First-principles data

* hexagonal TaN in P6̄m2, unsupported (0001) film with a thickness of 0.72 nm, made, 5-atomic-layer slab, Ta termination on both surfaces, ordered H overlayer adsorbed on the upper one at a coverage of 6.7 atoms/nm², 300 K, current ∥ [112̄0]: PBEsol on rescaled r2SCAN geometries (remark: not checked against measurements; functionals differ widely on its moments) width-normalised ballistic conductance for a chemical potential shift of -0.2 eV 6.24 G₀/nm, width-normalised ballistic conductance for a chemical potential shift of -0.1 eV 5.46 G₀/nm, width-normalised ballistic conductance for a chemical potential shift of +0.1 eV 4.12 G₀/nm, width-normalised ballistic conductance for a chemical potential shift of +0.2 eV 3.66 G₀/nm
* trigonal Ta₂N in P3̄m1, unsupported (101̄0) film with a thickness of 0.44 nm, made, 5 atomic layers, symmetric Ta termination, as-cut d_12 = 0.89 Å to the subsurface Ta layer, T = 300 K, I ∥ [0001]: PBEsol on rescaled r2SCAN geometries (remark: not checked against measurements) width-normalised ballistic conductance for a chemical potential shift of -0.2 eV 5.68 G₀/nm, width-normalised ballistic conductance for a chemical potential shift of -0.1 eV 5.40 G₀/nm, width-normalised ballistic conductance for a chemical potential shift of +0.1 eV 5.86 G₀/nm, width-normalised ballistic conductance for a chemical potential shift of +0.2 eV 5.07 G₀/nm